RhBi2 in P21/c; DFT-r2SCAN; ρ 11.63 g cm⁻³; E_compound − E_competing phases -39 meV/atom; E_coh per atom 3.56 eV/atom; density of states at the Fermi energy 0.17 per eV per atom [observed: density 11.86 g/cm³ (arsenopyrite, 298 K)]
Th3Ni2RhAl3 in P-62m, non-spin-polarized; DFT-r2SCAN; bulk modulus K 112 GPa
FeAl2BO6 in Pmn21; r2SCAN+U; ρ 4.09 g cm⁻³; E_compound − E_competing phases 91 meV/atom
metaboric acid (HBO2) in P1; r2SCAN+rVV10; ρ 2.34 g cm⁻³; E_compound − E_competing phases 50 meV/atom; E_coh per atom 5.57 eV/atom [observed: HBO2 (phase not stated): density 2.486 g/cm³]